First-principles data

When MgI2O8 [No. 2] is calculated with DFT-r2SCAN, the ΔH_f is -0.59 eV/atom.

When CsRuAs [No. 129] is calculated with DFT-PBEsol, the ΔH_f is -0.35 eV/atom.

When CaLaNi10 [No. 115] is calculated with DFT-r2SCAN, the ΔH_f is 0.02 eV/atom.

When SrAg2 [No. 227] is calculated with DFT-PBE, the ΔH_f is -0.23 eV/atom.